second transition state in the aqueous oxidation of the Si-H bond of SiH(NH2)2-H (a cluster model of hydrogen-rich nitride or polysilazane) by peracetic acid, 3 further explicit waters, etchant at 1 mol/L, multistep oxidation; at this point: H-O forms, Si-H breaks and O-O breaks by B3LYP-D4/C-PCM => Si-H bond distance (bond to the leaving group) 1.589 Å, modulus of the imaginary frequency ωi 628 cm^-1
third transition state in the aqueous oxidation of the Si-H bond of SiH(NH2)2-H (a cluster model of hydrogen-rich nitride or polysilazane) by H2O2, 3 further explicit waters, etchant at 1 mol/L, multistep oxidation; at this point: Si-O forms and H transfer by B3LYP-D4/C-PCM => Si-H bond distance (bond to the leaving group) 1.503 Å, modulus of the imaginary frequency ωi 78 cm^-1, bond-forming Si–O distance 2.749 Å, angle θ between the incipient bond and the bond to the leaving group (LG) 76 degrees
pre-reaction complex of the gas-phase protolysis SiHCl₂OH + H₂O → SiCl₂(OH)₂ + H₂, singlet by ωB97X-D3(BJ) => length of the Si–H bond that is cleaved in the reaction 1.47 Å, Mayer bond order (MBO) of the Si–H bond cleaved during the reaction 0.96, length of the H–O bond that is cleaved in the reaction 0.97 Å, Mayer bond order (MBO) of the H–O bond cleaved during the reaction 0.98, Si-O internuclear distance for the bond formed in going from reactants to products 3.39 Å, bond order (Mayer) of the Si–O bond formed on going from reactants to products 0.05
first transition state in the aqueous cleavage of the Si-H bond of Si(GeH3)3-H (a cluster model of SiGe) by NH2O⁻, 3 further explicit waters, etchant at 1 mol/L, associative path; at this point: Si-O forms by B3LYP-D4/C-PCM (remark: the vibrations don't confirm a saddle) => Si-H bond distance (bond to the leaving group) 1.485 Å, modulus of the imaginary frequency ωi 14 cm^-1, bond-forming Si–O distance 2.674 Å, angle θ between the incipient bond and the bond to the leaving group (LG) 74 degrees
transition state for the gas-phase protolysis reaction SiH₂I₂ + (CH₃)₃CNH₂ → SiHI₂NHC(CH₃)₃ + H₂, singlet path by ωB97X-D3(BJ) => interatomic distance R(Si-H) of the cleaving bond 1.81 Å, breaking-bond Si-H MBO 0.49, interatomic distance R(H-N) of the cleaving bond 1.28 Å, breaking-bond H-N MBO 0.38, r(Si–N) for the bond being formed 1.83 Å, Mayer bond order of the forming Si-N bond 0.86
the second transition state in the aqueous oxidation of the Si-H bond of Si(SiH3)(OH)2-H (a cluster model of silicon) by H2O2 with HF, 3 further explicit waters, etchant at 1 mol/L, its parts already together, multistep oxidation; at this point: H-O forms, Si-H breaks, O-O breaks and 2 H transfers by B3LYP-D4/C-PCM => Si-H bond distance (bond to the leaving group) 1.607 Å, modulus of the imaginary frequency ωi 655 cm^-1
the second intermediate in the aqueous oxidation of the Si-H bond of Si(SiH3)(CH3)(OH)-H (a cluster model of silicon with carbon) by peracetic acid, 3 further explicit waters, etchant at 1 mol/L, multistep oxidation; at this point: adduct by B3LYP-D4/C-PCM => Si-H bond distance (bond to the leaving group) 1.478 Å
the transition state in the aqueous oxidation of the Si-H bond of Si(GeH3)(SiH3)2-H (a cluster model of SiGe) by peracetic acid, 3 further explicit waters, etchant at 1 mol/L, one-step oxidation; at this point: Si-O forms, H-O forms, Si-H breaks, O-O breaks and H transfer by B3LYP-D4/C-PCM => Si-H bond distance (bond to the leaving group) 1.558 Å, modulus of the imaginary frequency ωi 579 cm^-1, bond-forming Si–O distance 1.833 Å, angle θ between the incipient bond and the bond to the leaving group (LG) 62 degrees